Calculated properties

According to DFT-r2SCAN, tetragonal ZnCuPS<sub>4</sub> (I-4, no. 82) (temperature: 300, doping: 19) has a conductivity mass with 10¹⁹ electrons per cm³ at 300 K of 1.61 mₑ, a complexity factor with 10¹⁹ electrons per cm³ at 300 K of 2.5, a peak power factor with electrons at 300 K for 10 fs along the best axis of 19.2 μW/(cm K²), a conductivity mass with 10¹⁹ holes per cm³ at 300 K of 1.20 mₑ, a complexity factor with 10¹⁹ holes per cm³ at 300 K of 2.1 and a peak power factor with holes at 300 K for 10 fs along the best axis of 13.6 μW/(cm K²).